At the LAK on r2SCAN geometries level, an H atom (neighbours In at 1.86 Å (which has 4 O), Zn at 1.94 Å (3 O), In at 2.28 Å (5 O); nearest O at 2.55 and 2.58 Å) at an O vacancy holding two H (charge 0; as two H on metals; the missing O was bonded to 3 In and 1 Zn; nearest metals In at 2.0 Å, In at 2.2 Å, In at 2.3 Å, Zn at 3.1 Å and Ga at 3.6 Å) in non-crystalline In–Ga–Zn oxide with [In]:[Ga]:[Zn] = 2:1:1 (remark: such values missed their lab check, which had only other elements; a learned potential made the glass) shows a ²H quadrupole coupling constant C_Q of 0.053 MHz and an EFG asymmetry parameter η of 0.29.
According to r2SCAN+rVV10, Ir 5-atom cluster supported on TiN(111) with a complete O layer occupying the next layer of N sites (lowest-energy flat-lying configuration) (remark: an idealized termination) has a minimum Ir-Ir interatomic distance in the cluster of 2.35 Å, a shortest interatomic distance to O in the surface of 1.98 Å, a qB(cluster) of 1.37 e, a Hirshfeld-partitioned net spin moment on the supported cluster of 4.9 μ_B and an adhesion energy from a single-point free-cluster reference at the supported geometry (positive if bound) of 2.89 eV.
At the rev-vdW-DF2 level, Hf(NEtMe)4 adsorbed on bare Pt(111) (coverage 0.60 per nm², intact) (remark: the same calculation in r2SCAN+rVV10 missed its lab check) shows a binding energy to the surface (negative if bound) of -3.56 eV.
According to r2SCAN meta-GGA, the Zn(Al)–V(O) complex in sapphire (Al2O3) (charge state -1) has a mean QTAIM charge q(O) of 2 atoms 2.8 Å from the centre of the defect of -1.69 e, a mean QTAIM charge q(O) of 2 atoms 3.0 Å from the centre of the defect of -1.70 e, a net atomic charge from Bader analysis for one O atom 3.1 Å from the center of the defect of -1.71 e, a mean QTAIM charge q(O) of 2 atoms 3.3 Å from the centre of the defect of -1.67 e, a net atomic charge from Bader analysis for one Al atom 3.4 Å from the center of the defect of 2.53 e and a net atomic charge from Bader analysis for one Al atom 3.8 Å from the center of the defect of 2.52 e.
At the ωB97M-V//ωB97X-D3(BJ) level, the gas-phase protolysis SiCl(CH3)3 + HCOOH → SiCl(CH3)2(OCHO) + CH4 shows a ΔHr(T = 298 K) of -98.3 kJ/mol, a Gibbs free energy change for the reaction at 100 °C and 1 bar of -89.9 kJ/mol, a Gibbs free energy change for the reaction at 200 °C and 1 bar of -87.2 kJ/mol, a Gibbs free energy change for the reaction at 300 °C and 1 bar of -84.4 kJ/mol and a Gibbs free energy change for the reaction at 400 °C and 1 bar of -81.6 kJ/mol.
According to rev-vdW-DF2//r2SCAN+rVV10, the reaction 1/2 N2(g) → N(surface) on initially clean Mo(100) after adsorption of 1.3 N atoms per nm² (cell area 0.79 nm²) (remark: r2SCAN+rVV10 missed its lab check; r2SCAN+rVV10's magnetism here may be an artefact) has a coverage-averaged reaction energy, 0 → this coverage of -2.41 eV.
According to r2SCAN meta-GGA, a Zn atom (bonded to 3 O; to 4 O without the defect; 3.12 Å from the defect) at an O vacancy holding one H (charge +1; as H on metal; the missing O was bonded to 1 In and 3 Zn; nearest metals Zn at 1.9 Å, In at 1.9 Å, Zn at 2.0 Å, Zn at 3.1 Å and Zn at 3.2 Å) in amorphous InGaZnO4 with a low mass density of 4.75 g cm⁻³ (remark: such values missed their lab check; a learned potential made the glass) has a ⁶⁷Zn quadrupole coupling C_Q (eQV_zz/h) of 46.6 MHz and an EFG asymmetry parameter η of 0.75.
According to rev-vdW-DF2, cleavage of hydrogen from surface-bound AlHCl, with AlCl and H both staying adsorbed, on Al3Ta(110) terminated by aluminum (remark: this method missed its lab check; the top lies below the separated reactants or products) has a forward barrier Ea,fwd, referenced to the adsorbed reactant of 0.60 eV.
According to r2SCAN+rVV10, Pca21-phase HfO2 doped with 6.25% Al and 6.25% Sc (cation-site basis) and containing 3.12% compensating O vacancies (O-site basis) (stress-free, Hf28Al2Sc2O62 SQS supercell, one configuration) has a volume per cation of 32.79 Å3 and an average polar distortion amplitude per anion, measured from the fluorite positions of 0.208 Å.
According to RPBE on rescaled r2SCAN geometries, O bound to the N vacancy in TiAlN2 [I41/amd] (O next to 3 Al and 3 Ti, including the vacancy's formation, O taken from H2O with release of H2, removed N referred to the pure element) (remark: not checked against measurements) has an E_sol (no ZPE) of 0.60 eV and a ΔE_sol (with r2SCAN ZPE correction) of 0.39 eV.
According to HSE06 ΔSCF on r2SCAN+rVV10 geometries, a surface O atom (bonded to H and 3 Hf; 2.5 Å below the adsorbate-free surface's top heavy atom) beside reacted MeSO3H (split into CH3O3S (on Hf) and H (on O)) on amorphous HfO2 bearing 6.7 OH groups per square nanometer (adsorbate coverage of 0.84 per nm²) (remark: its lab check passed, but had no case like this; one small patch, and a learned potential made the glass; other products may be lower) has an O 1s core-level binding energy (CLBE, from the surface's pre-adsorption vacuum level, aligned to one measured peak) of 536.87 eV and a XPS chemical shift of O 1s from the substrate component of 2.52 eV.
According to r2SCAN meta-GGA, nitrogen at a Σ5 coincidence-site-lattice symmetric tilt boundary in fcc Rh, (210) plane and [001] tilt axis (solute in interstitial positions, 1.24 per nm² of boundary area) has a nearest-neighbour N–Rh spacing (minimum) of 2.01 Å, a net atomic charge of the N solute from Bader analysis of -0.90 e and an additional expansion perpendicular to the boundary plane vs. the clean boundary of 0.06 Å.
At the HSE06 on r2SCAN geometries (VASP) level, one S atom replacing one C atom at the (0001)-plane stacking fault SF(4,1) in SiC [P63mc] (4H structure, stacking in Zhdanov notation toward the Si-polar face, net charge 0, ΔE = E(site) − E(bulk h site)) (remark: not checked against measurements; the charge may not stay on the guest; a lower structure may be missing) shows a segregation energy E_seg (negative if favorable) in locally cubic stacking, 0.3 Å from the fault center on the anion-face side of -0.579 eV, a relative energy of the site with local cubic stacking 2.2 Å from the fault midplane on the cation-face side of -0.213 eV and a segregation energy E_seg (negative if favorable) in locally cubic stacking, 2.8 Å from the fault center on the anion-face side of -0.592 eV.
At the ωB97X-D3(BJ) level, the gas-phase reaction Si(CH3)2(N(CH3)2)2 + Si(NH2)4 → Si(CH3)2(NH2)(N(CH3)2) + Si(NH2)3(N(CH3)2) (second reactant: a molecular model of an amino group; surface modeled: silicon nitride) shows a length of the newly formed Si–N bond in the first product of 1.73 Å, a MBO of the newly formed Si–N bond in product 1 of 1.18, a Si Hirshfeld charge (first product) of 0.43 e, a new Si–N bond length in the second product of 1.72 Å, a Si-N Mayer BO (bond formed, product 2) of 1.11 and a Hirshfeld atomic charge of Si in the second reaction product of 0.47 e.
According to RPBE-D3//r2SCAN+rVV10, SiH3(NiPr2) on the dehydroxylated, siloxane-bridged α-quartz SiO2(0001) surface (molecular adsorption, coverage 0.70 nm⁻²) (remark: not checked against measurements) has a binding energy to the surface (negative if bound) of -0.48 eV.
At the PBE0-D3(BJ) on r2SCAN+rVV10 geometries level, the reaction La-O + H2O → La-OH + H-O of one molecule with one La-O bond in LaAlO3 in the amorphous state (attack at La 6-fold coordinated by O, leaving O 3-fold coordinated by La at 118° and 127° to the reacting bond, one 2.22 Å bond chosen for low TS and product energies) (remark: a learned potential made the glass) shows a theoretical zone-centre energy gap of the cell prior to the molecule's arrival of 6.00 eV.
At the RPBE on r2SCAN geometries level, Sn impurity in Ti5Si3 [P63/mcm] (chemical potentials bounded by the elemental phases or spontaneous vacancy formation, competing compounds not considered) (remark: not checked against measurements; this route is in doubt) shows an equilibrium activation energy for diffusion by the interstitial mechanism, relative to its most stable site (Ti-rich limit) of 4.40 eV and an equilibrium activation energy for diffusion by the interstitial mechanism, relative to its most stable site (Si-rich limit) of 2.99 eV.
At the ωB97M-V//ωB97X-D3(BJ) level, the gas-phase dissociation TaF5(NHMe2) → TaF4(NHMe2) + F (remark: not checked against measurements) shows a dissociation energy at 0 K of 6.28 eV.
At the rev-vdW-DF2 level, adsorbed Ti(CH3NCH2) on Si–Ti-terminated C54-TiSi2(131) (lattice constants ordered a < b < c) (remark: this method missed its lab check) shows a formation energy w.r.t. Ti(s) + CH4(g) + NH3(g) + H2(g) of 0.81 eV.
At the HSE06 on r2SCAN geometries level, an O atom (bonded to 3 In; 3.48 Å from the defect) at an O vacancy holding one H (charge +1; as H on metal; the missing O was bonded to 3 In; nearest metals In at 2.1 Å, In at 2.3 Å, In at 3.1 Å, In at 3.7 Å and In at 3.9 Å) in amorphous In2O3 (remark: such values missed their lab check; a learned potential made the glass; includes a lasting rearrangement of the glass) shows a nuclear quadrupole coupling constant C_Q of ¹⁷O of -5.21 MHz.
At the r2SCAN+rVV10 level, the reaction Hf(NMe2)4 → Hf(NMe2)3* + NMe2* (Hf(NMe2)4 = tetrakis(dimethylamido)hafnium) at a full inhibitor layer of iodoethane (bound by EtI → C2H5* + I*; 2.7 per nm²) on bare Cu(111) (1.48 nm² cell) (remark: an unconfirmed saddle; the inhibitors move aside, over an unknown barrier) shows an interatomic distance between the reacting hafnium and nitrogen atoms at the transition state of 2.97 Å and an interatomic distance between the reacting nitrogen and copper atoms at the transition state of 2.04 Å.
At the r2SCAN+rVV10 level, rutile TiO2 with 1 Mg for Ti and 2 Ta for Ti in 16 formula units (lowest arrangement found, stress-free, space group Cm, the ideal rutile cell's axes a ≤ b) (remark: not checked against measurements; the rutile cell can't hold a distortion that may lower it) shows an a-axis length of 4.611 Å, a b lattice parameter of 4.611 Å, a c of 2.972 Å, a volume per formula unit of 31.59 Å3 and a maximum lattice angle deviation from 90° of 0.1 deg.
At the PBE0-D3(BJ) level, the gas-phase reaction ZnMe(SiCl3) → ZnMe + SiCl3 shows a BDE_298 of 287.1 kJ/mol and a ΔS of reaction at T = 298 K and p = 1 bar of 160 J/(mol K).
According to ωB97X-D3(BJ), gaseous AlF3(NHMe2)⁺ (doublet, in loosely held pieces, cation of: (dimethylamine)trifluoroaluminium) has a minimum internuclear distance r_min(Al–F) of 1.624 Å and a r(Al-N) of 4.417 Å.